MoW5S3Te9 (space group Cm), far pair; r2SCAN+rVV10; shortest Mo–Mo distance 7.476 Å
triclinic Hf7Nb12Mo2W7C21 (space group P1, no. 1), short dopant–dopant distance; r²SCAN; shortest Mo–Mo distance 3.109 Å
Ta12MoW5 (space group P-1), close pair; r²SCAN; shortest Mo–Mo distance 2.775 Å